Compound, Case, Functional, Remark, Adsorption energy (negative if bound) [eV]
MeOH adsorbed on amorphous SiO2 with 2.1 OSiMe3 and 2.1 OH per nm², "molecular adsorption, coverage 0.69 nm⁻²", ωB97M-V//r²SCAN+rVV10, "not checked against measurements; distant slab atoms move, so it may depend on the cell's size; one small patch, and a learned potential made the glass; the surface is metastable, as it has a lower form", -0.75